Simulation summary

Q: What does LAK with a full core hole on r2SCAN geometries give for an O atom (of a hydroxyl; neighbours Ga at 1.86 Å (which has 5 O), In at 2.17 Å (6 O); H at 1.035 Å; 1.03 Å from the defect) at interstitial H (charge +1; as a hydroxyl; nearest metals Ga at 2.3 Å, Zn at 2.6 Å, In at 2.8 Å, In at 2.9 Å and In at 3.0 Å) in amorphous InGaZnO4 (1 eV broadening, energy scale calibrated to ZnO's measured peak) (remark: such values missed their lab check; a learned potential made the glass; includes a lasting rearrangement of the glass)?
A: The oxygen K-edge photoabsorption onset (defined by σ reaching 0.25 Mb) is 533.31 eV, the O K-edge absorption centroid position in the 528–548 eV window is 539.67 eV, the 1st peak energy in O K-XANES (of 2 peaks) is 536.1 eV and the E_peak (O K-edge XAS, 2nd of 2 peaks) is 540.1 eV.